Simulation summary

formula, space group, theory, remark, average electron effective mass [m₀]
CaInGaTe2S2, P1, DFT (r2SCAN), doubtful, 0.32